Q: What does DFT-r2SCAN give for the (110) surface of tetragonal TiMnAl2 (space group P4/mmm) (film thickness 7.8 Å)?
A: The mean distance to the nearest neighbour is 2.693 Å, the distance between the film's outermost nuclei is 6.092 Å and the shortest distance between two atoms is 2.667 Å.

Q: What does DFT-HSE06 give for the (010) surface of orthorhombic YWN3 (space group Ama2) (film thickness 14.5 Å)?
A: The mean distance to the nearest neighbour is 1.945 Å, the distance between the film's outermost nuclei is 12.80 Å and the shortest distance between two atoms is 1.789 Å.

Q: What does DFT-r2SCAN give for the (010) surface of LaRu2B2 (space group Fddd) (9.1 Å film)?
A: The mean distance to the nearest neighbour is 2.212 Å, the distance between the film's outermost nuclei is 7.572 Å and the shortest distance between two atoms is 2.001 Å.

Task: estimate the DFT-HSE06 result for the (010) surface of Ag2CdSiSeTe3 (space group Cm) (13.1 Å film).
Answer: mean distance to the nearest neighbour 2.534 Å, distance between the film's outermost nuclei 13.14 Å and shortest distance between two atoms 2.311 Å

Q: What does DFT-r2SCAN give for the (100) surface of orthorhombic SrAs (space group Immm) (film thickness 6.9 Å)?
A: The mean distance to the nearest neighbour is 2.760 Å, the distance between the film's outermost nuclei is 4.621 Å and the shortest distance between two atoms is 2.455 Å.

Task: estimate the DFT-r2SCAN result for the (110) surface of tetragonal ScTiCu4Al2 (space group I41/amd) (film thickness 10.7 Å).
Answer: mean distance to the nearest neighbour 2.562 Å, distance between the film's outermost nuclei 9.010 Å and shortest distance between two atoms 2.528 Å

Q: What does DFT-r2SCAN give for the (101) surface of tetragonal Ti4NbGe3 (space group I4/mcm) (film thickness 4.5 Å)?
A: The mean distance to the nearest neighbour is 2.564 Å, the distance between the film's outermost nuclei is 3.022 Å and the shortest distance between two atoms is 2.504 Å.

Task: estimate the DFT-r2SCAN result for the (001) surface of cubic Nb4InTe4Se4 (space group F-43m) (film thickness 11.0 Å).
Answer: mean distance to the nearest neighbour 2.617 Å, distance between the film's outermost nuclei 9.056 Å and shortest distance between two atoms 2.462 Å

Task: estimate the DFT-r2SCAN result for the (110) surface of cubic MgPtNiAl (space group F-43m) (film thickness 4.3 Å).
Answer: mean distance to the nearest neighbour 2.535 Å, distance between the film's outermost nuclei 2.913 Å and shortest distance between two atoms 2.499 Å

Task: estimate the DFT-r2SCAN result for the (0001) surface of hexagonal close-packed Ba (film thickness 10.7 Å) (remark: doubtful).
Answer: mean distance to the nearest neighbour 4.450 Å and shortest distance between two atoms 4.450 Å

Q: What does DFT-PBEsol give for the (10-11) surface of hexagonal FeGe (film thickness 7.7 Å)?
A: The mean distance to the nearest neighbour is 2.353 Å, the distance between the film's outermost nuclei is 7.797 Å and the shortest distance between two atoms is 2.308 Å.

Task: estimate the DFT-r2SCAN result for the (100) surface of monoclinic ordered RbCl0.8I0.2 (space group C2/m) (film thickness 13.7 Å).
Answer: mean distance to the nearest neighbour 3.249 Å, distance between the film's outermost nuclei 12.54 Å and shortest distance between two atoms 3.088 Å

Q: What does DFT-r2SCAN give for the (001) surface of ZrPtGe (space group Pnma) (15.3 Å film)?
A: The mean distance to the nearest neighbour is 2.620 Å, the distance between the film's outermost nuclei is 14.02 Å and the shortest distance between two atoms is 2.520 Å.

Q: What does DFT-PBEsol give for the (110) surface of tetragonal MnCoGa (space group I4mm) (film thickness 10.4 Å)?
A: The mean distance to the nearest neighbour is 2.414 Å, the distance between the film's outermost nuclei is 8.870 Å and the shortest distance between two atoms is 2.317 Å.

Task: estimate the HSE06+D3 result for a 2D sheet of orthorhombic ZnTeMoO6 (space group P21212) (1 ML).
Answer: mean distance to the nearest neighbour 1.832 Å, height between the outermost atoms 7.603 Å, lattice constant a 4.998 Å and lattice constant b 5.253 Å

Q: What does DFT-HSE06 give for the (11-20) surface of trigonal CsCdBiBr6 (space group P312) (film thickness 3.6 Å)?
A: The mean distance to the nearest neighbour is 2.757 Å, the distance between the film's outermost nuclei is 3.641 Å and the shortest distance between two atoms is 2.526 Å.

Q: What does DFT-r2SCAN give for the (001) surface of monoclinic AuSn2 (space group C2/c) (film thickness 4.3 Å)?
A: The mean distance to the nearest neighbour is 2.760 Å, the distance between the film's outermost nuclei is 3.153 Å and the shortest distance between two atoms is 2.724 Å.

Task: estimate the DFT-r2SCAN result for the (10-10) surface of hexagonal Mg3Ir2CuIn3 (space group P-62m) (film thickness 6.6 Å).
Answer: mean distance to the nearest neighbour 2.669 Å, distance between the film's outermost nuclei 5.212 Å and shortest distance between two atoms 2.646 Å

Task: estimate the DFT-HSE06 result for the (010) surface of monoclinic ordered In0.2Ga0.8As0.2Sb0.8 (space group Cm) (film thickness 6.5 Å).
Answer: mean distance to the nearest neighbour 2.593 Å, distance between the film's outermost nuclei 5.077 Å and shortest distance between two atoms 2.446 Å

Q: What does DFT-PBEsol give for the (100) surface of tetragonal YFe4As2 (space group P42/mnm) (film thickness 10.7 Å)?
A: The mean distance to the nearest neighbour is 2.397 Å, the distance between the film's outermost nuclei is 10.41 Å and the shortest distance between two atoms is 2.278 Å.

Task: estimate the DFT-r2SCAN result for the (010) surface of monoclinic MgRuGa2 (space group P21/c) (film thickness 7.4 Å).
Answer: mean distance to the nearest neighbour 2.510 Å, distance between the film's outermost nuclei 7.284 Å and shortest distance between two atoms 2.398 Å

Task: estimate the DFT-r2SCAN result for the (001) surface of tetragonal Ba2MoO4 (space group I4/mmm) (film thickness 20.2 Å).
Answer: mean distance to the nearest neighbour 2.234 Å, distance between the film's outermost nuclei 17.76 Å and shortest distance between two atoms 1.994 Å

Q: What does DFT-PBEsol give for the (110) surface of orthorhombic TiWB2 (space group Amm2) (film thickness 6.6 Å)?
A: The mean distance to the nearest neighbour is 2.023 Å, the distance between the film's outermost nuclei is 5.408 Å and the shortest distance between two atoms is 1.761 Å.

Q: What does DFT-PBEsol give for the (11-20) surface of rhombohedral RbCrF6 (space group R-3) (film thickness 11.3 Å)?
A: The mean distance to the nearest neighbour is 1.907 Å, the distance between the film's outermost nuclei is 10.32 Å and the shortest distance between two atoms is 1.748 Å.